- amorphous Ta$_{2}$O$_{5}$ with 4.7×10¹⁴ OH/cm², reaction [C6H5N]H* + Hf(NMe2)4 → [C6H5N]Hf(NMe2)3* + HNMe2 (Hf(NMe2)4 = tetrakis(dimethylamido)hafnium) at a full inhibitor layer of aniline (bound by aniline + OH* → C6H6N* + H2O; 3.9 per nm²), less one molecule per cell,, 1.27 nm² cell: rev-vdW-DF2//r2SCAN+rVV10 (remark: not checked against measurements; one patch of a glass that a learned potential made; the slab has a lower form) final-state energy with products adsorbed, relative to reactants at infinite separation -0.22 eV, E(separated products) − E(separated reactants) -0.02 eV
- dissociation of adsorbed B2 into 2 adsorbed B atoms on Al/Co-terminated CoAl(110): RPBE//rev-vdW-DF2 (remark: not checked against measurements; the surface itself rearranges) ΔE$_{r}$ (each adsorbed species calculated separately) -1.09 eV
- reaction SiCH3* → CH3* + Si* on Ru/Si-terminated CsCl-type RuSi(110): r2SCAN+rVV10//rev-vdW-DF2 (remark: not checked against measurements) ΔE$_{r}$ (each adsorbed species calculated separately) 1.19 eV
- SiCl$_{3}$I(ads) → SiCl$_{2}$I(ads) + Cl(ads) on Si-terminated RhSi(011) (MnP type, axes b < a < c): rev-vdW-DF2 (remark: not checked against measurements) ΔE$_{r}$ (each adsorbed species calculated separately) -1.47 eV
- reaction NH$_{3}$* + O* → NH$_{2}$* + OH* on the Mo(321) surface: optB88-vdW//rev-vdW-DF2 (remark: not checked against measurements) ΔE$_{r}$ (each adsorbed species calculated separately) -0.53 eV
- decomposition of surface-bound NHN to surface-bound N$_{2}$ and hydrogen adatom on W(110): optB88-vdW//rev-vdW-DF2 (remark: not checked against measurements) ΔE$_{r}$ (each adsorbed species calculated separately) -0.29 eV
- H$_{2}$O* → OH* + H* on the Mo/Si-terminated (110) surface of tetragonal MoSi$_{2}$: r2SCAN+rVV10//rev-vdW-DF2 (remark: not checked against measurements) ΔE$_{r}$ (each adsorbed species calculated separately) -0.34 eV
- HfCl$_{2}$* dissociation to HfCl* + Cl* over Si-terminated HfSi(210) (lattice constants b < c < a): r2SCAN+rVV10//rev-vdW-DF2 (remark: this method puts whole depositions too far uphill) ΔE$_{r}$ (each adsorbed species calculated separately) 1.22 eV
- the reaction CH2* → CH* + H* on Al-terminated Al3Ti(110): rev-vdW-DF2 (remark: not checked against measurements) ΔE$_{r}$ (each adsorbed species calculated separately) 0.23 eV
- amorphous SiO$_{2}$ with 4.1×10¹⁴ OH/cm², reaction [C2H3O2]* + WCl5 → Cl* + [C2H3O2]WCl4 at a full inhibitor layer of acetic acid (bound by AcOH + OH* → C2H3O2* + H2O; 3.4 per nm²), less one molecule per cell,, 1.45 nm² cell: rev-vdW-DF2//r2SCAN+rVV10 (remark: not checked against measurements; one patch of a glass that a learned potential made; the slab has a lower form) final-state energy with products adsorbed, relative to reactants at infinite separation -0.85 eV, E(separated products) − E(separated reactants) -0.19 eV
- a-MoO$_{3}$ with 4.1 OH/nm² (Mo native oxide model), reaction BuSH → SBu* + H* (by S-H scission; BuSH = butanethiol), 1.46 nm² cell: HSE06-D3(BJ)//r2SCAN+rVV10 (remark: not checked against measurements; one patch of a glass that a learned potential made) final-state energy with products adsorbed, relative to reactants at infinite separation -0.70 eV
- reaction CNC(CH3)NC* + O* → CNC(CH2)NC* + OH* on the Co(0001) surface: r2SCAN+rVV10//rev-vdW-DF2 (remark: not checked against measurements) ΔE$_{r}$ (each adsorbed species calculated separately) 0.73 eV